r2SCAN+D4+SOC predicts that Ag2Au7 (space group P-31m) has an electronic density of states near the Fermi level (within about 0.2 eV) of 0.259 states/eV per atom.

r²SCAN gives a (10-10) slab of Pt2Si3 (space group P63/mmc) (10.1 Å thick layer) an electronic density of states near the Fermi level (within about 0.2 eV) of 0.394 states/eV per atom.

BEEF-vdW predicts that a (100) slab of Al2Rh2Ca (space group P4/mbm) (3.7 Å thick layer) has an electronic density of states near the Fermi level (within about 0.2 eV) of 0.784 states/eV per atom.

LDA predicts that a (101) slab of RuCr2V3 (space group P4/mmm) (8.3 Å thick layer) has an electronic density of states near the Fermi level (within about 0.2 eV) of 0.900 states/eV per atom.

MS-B86bl gives NiCo2Mo3Si3 (space group P3m1) an electronic density of states near the Fermi level (within about 0.2 eV) of 0.596 states/eV per atom.

r2SCAN+SOC predicts that RuLaSi2 (space group P21/m) has an electronic density of states near the Fermi level (within about 0.2 eV) of 0.387 states/eV per atom.

SOGGA predicts that a (001) film of BiZnTi (film thickness ca. 14 Å, Miller indices {001} in the underlying tetragonal lattice, Sb substitution at the outermost Bi positions) has an electronic density of states near the Fermi level (within about 0.2 eV) of 0.629 states/eV per atom.

mBEEF predicts that the (100) surface of Hf2PdGe2 (space group P4/mbm) (9.8 Å film) has an electronic density of states near the Fermi level (within about 0.2 eV) of 0.578 states/eV per atom.